First-principles data

When Nb$_8$Ni$_3$Ru (C2/m, monoclinic) is calculated with DFT-r2SCAN, the shortest distance from Ni to its first shell of neighbours is 2.612 Å and the longest distance from Ni to its first shell of neighbours is 2.835 Å.
We ran DFT-r2SCAN on Nb$_6$Pt$_3$CuNi$_2$ (C2/m, monoclinic) and found that its shortest distance from Ni to its first shell of neighbours is 2.736 Å and its longest distance from Ni to its first shell of neighbours is 2.808 Å.
We ran DFT-r2SCAN on Co2NiSi3P6 (C2) and found that its shortest distance from Ni to its first shell of neighbours is 2.183 Å and its longest distance from Ni to its first shell of neighbours is 2.184 Å.
When Mg2NiN2 (C2/m) is calculated with DFT-r2SCAN, the shortest distance from Ni to its first shell of neighbours is 1.796 Å and the longest distance from Ni to its first shell of neighbours is 1.894 Å.
We ran DFT-HSE06 on wolframite-type NiMoO$_4$ (remark: not the ground state) and found that its shortest distance from Ni to its first shell of neighbours is 2.042 Å and its longest distance from Ni to its first shell of neighbours is 2.111 Å.